DFT results

At the PBEsol level, monoclinic Au7In2Ga2 (C2/m) shows a density of states within about 0.4 eV of the Fermi energy of 0.284 states/eV per atom.

At the PBEsol level, orthorhombic ZrTi5S8 (Cmmm) (-3% uniaxial strain along [001]) shows a density of states within about 0.4 eV of the Fermi energy of 0.672 states/eV per atom and a uniaxial stress (tension positive) of -4.136 GPa.